Simulation summary

* 2H-WSSe: LDA density of states within about 0.2 eV of the Fermi level 0.420 states/eV per atom, shear modulus (Hill average) 48.42 GPa, Young's modulus (Hill average) 117.3 GPa, elastic constant C11 201.1 GPa, elastic constant C12 11.07 GPa, elastic constant C13 38.44 GPa